LAK on r2SCAN geometries predicts that an O atom (of a hydroxyl; neighbours Ga at 1.91 Å (which has 4 O), In at 2.21 Å (6 O); H at 0.974 Å; 0.97 Å from the defect) at interstitial H (charge -1; as a hydroxyl; nearest metals Ga at 2.5 Å, Ga at 2.7 Å, In at 2.7 Å, Zn at 2.7 Å and Ga at 2.8 Å) in InGaZnO₄ with an amorphous structure (remark: such values missed their lab check; a learned potential made the glass; it may ionize in a larger cell; metals trap two of the electrons, and in HSE06 such forms are almost never as stable as charge +1; includes a lasting rearrangement of the glass; the sign means little, as η is near 1) has a C_Q(¹⁷O) of -6.28 MHz and a ηQ of 0.83.

optB88-vdW//r2SCAN+rVV10 predicts that the reaction Mo(cht)(CO)3 → Mo(cht)(CO)2* + CO (Mo(cht)(CO)3 = tricarbonyl(cycloheptatriene)molybdenum) at a full inhibitor layer of bis(dimethylamino)dimethylsilane (bound by SiMe2(NMe2)2 + H* → SiC4H12N* + C2H7N; 2.1 per nm²) on amorphous SiO₂ with 4.1 OH/nm² (simulation cell cross-section 1.45 nm²) (remark: not checked against measurements; an unconfirmed saddle; one patch of a glass that a learned potential made; other bonds change too; the slab has a lower form) has an apparent activation energy relative to the separated reactants of 1.21 eV, a reaction barrier from the adsorbed state of 2.30 eV and a shift of the transition-state energy by the inhibitor, inhibited less uninhibited surface, each at its best site of 0.80 eV.